First-principles data

[r2SCAN] Au2CuPd (No. 225): real part of the dielectric function at 633 nm = -9.0, dielectric loss factor ε″ at 633 nm wavelength = 14
[r2SCAN] AlBaPt (No. 62): real part of the dielectric function at 633 nm = -5.4, dielectric loss factor ε″ at 633 nm wavelength = 14
[r2SCAN] Ga2PtRu (No. 123): real part of the dielectric function at 633 nm = 7.0, dielectric loss factor ε″ at 633 nm wavelength = 20
[r2SCAN] B2Rh5Y3 (No. 127): real part of the dielectric function at 633 nm = -2.5, dielectric loss factor ε″ at 633 nm wavelength = 17
[r2SCAN] AlIrRuY2 (No. 44): real part of the dielectric function at 633 nm = 1.5, dielectric loss factor ε″ at 633 nm wavelength = 16
[r2SCAN] Co4RuSc5 (No. 123): real part of the dielectric function at 633 nm = 5.1, dielectric loss factor ε″ at 633 nm wavelength = 17
[r2SCAN] Ag2Zn4Ga5 (C2/m): real part of the dielectric function at 633 nm = -31, dielectric loss factor ε″ at 633 nm wavelength = 32
[r2SCAN] Ga3Hf3Sb3Ti7 (No. 189): real part of the dielectric function at 633 nm = 0.73, dielectric loss factor ε″ at 633 nm wavelength = 22
[r2SCAN] CaNbO3 (No. 161): real part of the dielectric function at 633 nm = -0.54, dielectric loss factor ε″ at 633 nm wavelength = 0.82
[r2SCAN] Al4Au3GaSr2 (No. 115): real part of the dielectric function at 633 nm = -13, dielectric loss factor ε″ at 633 nm wavelength = 16
[r2SCAN] B4Ir4Mg (No. 86): real part of the dielectric function at 633 nm = 8.7, dielectric loss factor ε″ at 633 nm wavelength = 14
[r2SCAN] InS2Ta (No. 194): real part of the dielectric function at 633 nm = 2.7, dielectric loss factor ε″ at 633 nm wavelength = 9.1
[r2SCAN+rVV10] LaPSb2 (No. 6): real part of the dielectric function at 633 nm = 1.9, dielectric loss factor ε″ at 633 nm wavelength = 19
[r2SCAN] Mo4NbW3 (No. 47): real part of the dielectric function at 633 nm = -1.6, dielectric loss factor ε″ at 633 nm wavelength = 24
[r2SCAN] Ag2Ca4Rh (No. 166): real part of the dielectric function at 633 nm = -9.0, dielectric loss factor ε″ at 633 nm wavelength = 11
[r2SCAN] ScSi2 (C2/m): real part of the dielectric function at 633 nm = 2.8, dielectric loss factor ε″ at 633 nm wavelength = 21
[r2SCAN] AlB2Ir5Mg2 (No. 127): real part of the dielectric function at 633 nm = 3.3, dielectric loss factor ε″ at 633 nm wavelength = 14
[r2SCAN] AsP2SSc4 (No. 10): real part of the dielectric function at 633 nm = 8.4, dielectric loss factor ε″ at 633 nm wavelength = 8.2
[r2SCAN] AuGd (No. 63): real part of the dielectric function at 633 nm = -7.9, dielectric loss factor ε″ at 633 nm wavelength = 14
[r2SCAN] TiNbAs (Pnma): real part of the dielectric function at 633 nm = 1.4, dielectric loss factor ε″ at 633 nm wavelength = 26
[r2SCAN] HfPt2Zn2 (Fddd): real part of the dielectric function at 633 nm = 6.3, dielectric loss factor ε″ at 633 nm wavelength = 24
[r2SCAN] Bi3CuTi5 (No. 193): real part of the dielectric function at 633 nm = 2.8, dielectric loss factor ε″ at 633 nm wavelength = 18
[r2SCAN+rVV10] Y4SnSb3 (Pm-3m): real part of the dielectric function at 633 nm = 4.8, dielectric loss factor ε″ at 633 nm wavelength = 8.9
[r2SCAN] GaSc2Zr (No. 123): real part of the dielectric function at 633 nm = -5.8, dielectric loss factor ε″ at 633 nm wavelength = 19